Calculated properties

r²SCAN on HSE06 geometries run on monoclinic ZrO2 [P21/c], Ta on Zr's site next to a vacancy of O, charge 0, spin 1/2, on the O site with 4 Zr at a mean 2.21 Å, about C1 symmetry, nucleus: Zr with 7 O at 2.05 to 2.27 Å, 3.42 Å from the atom with the most spin (remark: hardly checked against measurements for such a metal; the isotropic part lacks core polarization; in a test radical the isotropic part was over 25% off the all-electron value) finished: ⁹¹Zr anisotropic hyperfine coupling constant b (A∥ = a + 2b) = 0.39 MHz
r²SCAN+rVV10 run on amorphous As2Se3, reaction As-Se + H2 → As-H + H-Se of one molecule with one As-Se bond, at one 2.52 Å bond picked for a low product, with the attacked As bonded to 3 Se, and the leaving Se to 2 As at an angle of 87° to the bond, in the product (remark: a learned potential made the glass) finished: separation between the As under attack and the departing Se = 3.49 Å, As(attacked)–H(attacking, from the molecule) distance = 1.53 Å, distance d(H–H) between the molecule's attacking atom and the atom being transferred = 5.41 Å, leaving Se–transferred H separation = 1.49 Å
r²SCAN+rVV10 run on a bilayer of α-In2Se3-type Al2Te3 (fourfold side down) with its upper layer shifted 5/6 of the cell's long diagonal from AbBcA AcCbA stacking, sites lettered from the bottom, anions in capitals, AbBcA BaAcB is at 1/3 (remark: not checked against measurements; rough, as the gap is nearly or fully closed) finished: E − E(AbBcA BaAcB) = 50.42 meV per unit cell, van der Waals gap (distance between facing atomic planes) = 3.936 Å, electrostatic potential offset between vacuum plateaus (top minus bottom) = -2505.0 mV
r2SCAN run on c-BN, Cr at an interstitial site (Cr_{i}), in the lowest form on its migration path (remark: not checked against measurements) finished: relaxation volume of the defect with charge +2, electron chemical potential at the VBM = 17.3 Å3, relaxation volume (charge state +2, electron reservoir at the CBM) = 18.3 Å3
r2SCAN run on cubic BeTe [F-43m, No. 216], cleavage along the (111) plane, cut between atomic planes 2.45 Å apart, with Be outermost on one side and Te on the other (remark: on a k-mesh that may miss the band edges) finished: calculated bandgap at a rigid opening displacement of 0.15 Å = 2.43 eV, calculated bandgap at a rigid opening displacement of 0.3 Å = 2.34 eV, calculated bandgap at a rigid opening displacement of 0.45 Å = 2.19 eV, calculated bandgap at a rigid opening displacement of 0.6 Å = 1.99 eV, calculated bandgap at a rigid opening displacement of 0.66 Å = 1.90 eV, calculated bandgap at a rigid opening displacement of 0.8 Å = 1.67 eV
harmonic transition-state theory on optB88-vdW//rev-vdW-DF2 run on Pt(CH3)* dissociation to Pt(CH2)* + H* at the (111) surface of platinum (remark: the same calculation in rev-vdW-DF2 missed its lab check on barriers; the barrier may be too low, as DFT didn't follow the whole path) finished: decadic logarithm of the forward rate coefficient in s⁻¹ at 200 °C = 4.1, decadic logarithm of the forward rate coefficient in s⁻¹ at 300 °C = 5.5, decadic logarithm of the forward rate coefficient in s⁻¹ at 400 °C = 6.5, log10 of the backward rate constant in site⁻¹ s⁻¹ at 300 °C and unit coverages = 6.6
HSE06 at r²SCAN's lattice run on 3C-SiC, complex formed by antisite C on the Si sublattice and N on the C site (C_{Si}–N_{C}), 3C polytype, charge +1, C3v symmetry finished: interatomic distance d_C–C from the defect C, averaged over 3 adjacent C atoms = 1.529 Å, ⟨d(N–Si)⟩ over 3 Si neighbors of the defect N = 1.785 Å
r2SCAN run on amorphous Ga-Zn-O with Ga:Zn = 1:1, Ga atom (bonded to 4 O; 3.45 Å from the defect) at an O vacancy holding one H (charge +1; as H on metal; the missing O was bonded to 1 Ga and 2 Zn; nearest metals Zn at 1.6 Å, Zn at 1.9 Å, Ga at 2.8 Å, Ga at 3.2 Å and Ga at 3.4 Å) (remark: not checked against measurements; a learned potential made the glass; includes a lasting rearrangement of the glass; without the cell's charged background, about 0.2 eV higher per unit of positive charge; with the core hole its sign may differ) finished: Ga 1s BE shift (initial state only) vs. mean Ga BE of the defect-free film = -0.07 eV, change in the atom's initial-state Ga 1s binding energy on introducing the defect = -0.09 eV
harmonic transition-state theory on optB88-vdW//rev-vdW-DF2 run on the reaction CH3OH* + O* → CH3O* + OH* on Ru(0001) precovered with 5.9 O per nm², 1.02 nm² cell (remark: the same calculation in rev-vdW-DF2 missed its lab check on clean surfaces' barriers) finished: log₁₀(k1/s⁻¹), forward step, per site with θ = 1 for each adsorbed reactant, T = 200 °C = 10.0, log₁₀(k1/s⁻¹), forward step, per site with θ = 1 for each adsorbed reactant, T = 300 °C = 10.5, log₁₀(k1/s⁻¹), forward step, per site with θ = 1 for each adsorbed reactant, T = 400 °C = 10.8, log10 of the backward rate constant in site⁻¹ s⁻¹ at 300 °C and unit coverages = 12.7
transition-state theory on HSE06-D3(BJ)//r²SCAN+rVV10 run on bare Si(001)-2×1, reaction SiH3Cl(g) → SiH2Cl* + H* (dissociative adsorption) at facing atoms of two dimer rows (bare Si and bare Si), 2.36 nm² cell (remark: r2SCAN+rVV10 missed its lab check on barriers) finished: lg(k/s⁻¹) for passage over the barrier from the adsorbed state at 1000 °C = 11.0
LAK on r²SCAN geometries run on amorphous Ga-Zn-O with Ga:Zn = 1:2, Ga atom (bonded to 5 O; 3.63 Å from the defect) at an O vacancy holding one H (charge +1; as H on metal; the missing O was bonded to 1 Ga and 2 Zn; nearest metals Ga at 1.7 Å, Zn at 1.9 Å, Zn at 3.3 Å, Zn at 3.3 Å and Ga at 3.3 Å) (remark: such values missed their lab check; a learned potential made the glass) finished: ⁷¹Ga quadrupolar coupling constant C_Q = -11.2 MHz
r2SCAN run on amorphous Ga-Zn-O with Ga:Zn = 1:5, Zn atom (bonded to 4 O at 1.93 to 2.14 Å), defect-free, quenched sample 5 (remark: such values missed their lab check; a learned potential made the glass) finished: ⁶⁷Zn C_Q = 21.7 MHz, ηQ = 0.83
r²SCAN molecular dynamics run on GaN(0001), with three Cl for every four top Ga atoms, one impact of a neutral 25 eV Ar atom, incident along the normal, aimed at a point 0.1 Å from the highest atom, which is Cl, on a line that passes 0.13 Å from Cl 2.1 Å above the top and 0.40 Å from Ga at the top, slab at 0 K, depths below the host's highest atom, negative above it (remark: one trajectory, not a mean) finished: depth of the impinging particle after 60.6 fs of simulation time = -3.81 Å, depth of the impinging particle after 79.4 fs of simulation time = -4.35 Å, depth of the impinging particle after 98.4 fs of simulation time = -4.90 Å, depth of the impinging particle after 118 fs of simulation time = -5.47 Å
r²SCAN+rVV10 run on (101) face of alpha-cristobalite SiO2 carrying 4.9 hydroxyls per square nanometre as single silanols, C atom (in a molecule with no bond to the surface; bonded to 2 H and 2 C; one of 5 alike) of intact adsorbed (1,5-cyclooctadiene)(ethylcyclopentadienyl)iridium, coverage 0.61 per nm² finished: C–H bond length = 1.09 Å, smallest bonded C–C distance = 1.52 Å, longest C-C bond distance = 1.53 Å, height h above the top non-H atom of the adsorbate-free slab = 4.2 Å
r2SCAN run on amorphous indium gallium zinc oxide with an atomic ratio of In:Ga:Zn = 2:1:3, O atom (bonded to 2 Ga and 1 Zn; 2.61 Å from the defect) at an O vacancy holding one H (charge -1; as H on metal; the missing O was bonded to 2 In and 2 Zn; nearest metals In at 1.4 Å, In at 2.3 Å, Zn at 2.4 Å, Zn at 3.1 Å and Zn at 3.1 Å) (remark: such values missed their lab check; a learned potential made the glass; it may ionize in a larger cell; metals trap two of the electrons, and in HSE06 such forms are almost never as stable as charge +1) finished: ¹⁷O quadrupole coupling constant (C_Q) = 5.85 MHz, ηQ = 0.64
r²SCAN+rVV10 run on zinc cluster (n = 3) on a bare theta-phase TaN(0001) substrate with an tantalum-terminated surface, unreacted with the surface (remark: this method missed its lab check; the program warned about an electronic state; the slab's magnetism may be an artefact; the heaped form may be barely stable, or a saddle) finished: energy of the non-flat (heaped or upright) geometry referenced to the flat-lying geometry = 1.51 eV
r²SCAN+rVV10 run on clean Ge(001)-(2×1) surface, reaction GeH3C4H9(g) → GeH2C4H9* + H* (dissociative adsorption) at the two atoms of one dimer (bare Ge and bare Ge), 2.56 nm² cell (remark: this method missed its lab check on barriers) finished: activation barrier relative to the adsorbed state = 0.59 eV, apparent barrier referenced to separated reactants = -0.16 eV, reverse barrier height Eb,rev = 1.81 eV, maximum uphill energy along the reaction pathway, from any state to any later one = 0.59 eV
HSE06 run on zinc-blende SiGe [F-43m, No. 216], Mn on the Si site (Mn_{Si}), an ordered alloy, charge 0, spin 3/2, about C3v symmetry, nucleus: Ge with 3 Si at 2.38 Å and 1 Mn at 2.45 Å, 2.45 Å from the atom with the most spin (remark: may be spin-contaminated; sensitive to the k-mesh) finished: net unpaired spin inside the atomic Voronoi polyhedron = -0.005 electrons, integrated s spin density inside the atomic PAW sphere = -0.006 electrons, l = 1 component of the spin population in the atom's PAW sphere = -0.027 electrons, d-projected spin magnetization within the atom's PAW sphere = 0.004 electrons
r²SCAN on r²SCAN+rVV10 geometries run on clean (10-10) surface of wurtzite ZnO, intact adsorbed HCOOH, coverage 0.75 per nm² (remark: at best metastable, as a reacted form is lower) finished: vacuum level (VL) shift due to the adsorbate, referenced to the adsorbate-free surface = 0.13 eV
ωB97X-D3(BJ) run on gaseous Y(allyl)3⁻, doublet, anion of: tris(allyl)yttrium finished: zero point energy (ZPE) = 5.489 eV
TASK run on C on O's site with added H near the interface of amorphous Al2O3 on amorphous In3GaZn2O8, 2.3 Å into the amorphous In3GaZn2O8 from interface 1 (remark: one site in one model; a metastable level in HSE06; the glass itself may hold the carrier; includes a wider rearrangement of the stack; its depth differs with its charge; the same calculation in HSE06 missed its lab check) finished: thermodynamic transition level ε(+4/+3) relative to the valence band maximum of amorphous In3GaZn2O8 = 0.39 eV, thermodynamic transition level ε(+2/+1) relative to the valence band maximum of amorphous In3GaZn2O8 = 0.70 eV, thermodynamic transition level ε(+1/0) relative to the valence band maximum of amorphous In3GaZn2O8 = 1.59 eV
r2SCAN run on amorphous In-Ga-Zn oxide (In:Ga:Zn = 1:3:6), O atom (bonded to 1 Ga and 3 Zn; 2.52 Å from the defect) at an O vacancy with one H 4.2 Å away (charge -1; as H on metal; the missing O was bonded to 1 Ga and 3 Zn; the metals nearest to the vacant site are Zn at 1.4 Å, Zn at 1.4 Å, Zn at 1.6 Å, Zn at 3.4 Å and Zn at 3.4 Å) (remark: not checked against measurements; a learned potential made the glass; metals trap two of the electrons, and in HSE06 such forms are almost never as stable as charge +1; without the cell's charged background, about 0.2 eV higher per unit of positive charge; with the core hole its sign may differ) finished: O 1s BE shift (initial state only) vs. mean O BE of the defect-free film = 0.13 eV, change in the atom's initial-state O 1s binding energy on introducing the defect = 0.10 eV
DD-PBE0 on r²SCAN+rVV10 geometries run on rutile TiO2/GeO2 (101) superlattice, 1 and 3 cation planes in turn, stress-free, space group P21/c (remark: not checked against measurements) finished: calculated Eg = 3.65 eV
RPBE//rev-vdW-DF2 run on CH3 on CoSi(100) with mixed Co/Si termination and an iPr-dad precoverage of 0.6 per nm², 1.56 nm² cell, iPr-dad: 1,4-diisopropyl-1,4-diazabutadiene (remark: the same calculation in rev-vdW-DF2 missed its lab check on clean surfaces) finished: Ead (negative = bound) = -1.74 eV